According to LDA, tetragonal Ti₅ZnAl₄ (P4/mmm) has a formation energy of -0.39 eV per atom.
According to MACE-MPA-0 (machine-learned potential), orthorhombic Ca₃GeO (Imma) has a formation energy of -1.63 eV per atom.